{"compound": "glassy Na₂Si₂O₅", "system": "one H2O molecule, site of lowest insertion energy in one supercell, nearest atom of the unperturbed glass 2.34 Å from its center, tightest contact H–O 1.58 Å", "method": "rev-vdW-DF2 on r2SCAN+rVV10 geometries", "remark": "not checked against measurements; a learned potential made the glass; for the intact gas, which may also react with the glass", "E(host + dissolved gas) − E(host) − E(free gas) [eV]": -1.12}
{"compound": "Pt(111) (clean surface)", "system": "ordered monolayer of the phosphonic acid C6H6F9O3P (R-PO(OH)2 → RPO3H* + ½ H2, R = 1H,1H,2H,2H-perfluorohexyl), 3.75 molecules/nm², 1 per cell", "method": "rev-vdW-DF2", "remark": "this kind of calculation missed its lab check", "monolayer thickness (top atom of the uncoated surface to top atom of the molecules, excluding H) [Å]": 10.7}